Ni₂AsPO₈ in #44 | TPSS (remark: doubtful: the gap is so narrow that the bands may be crossed or inverted) | computed band gap 0.0 eV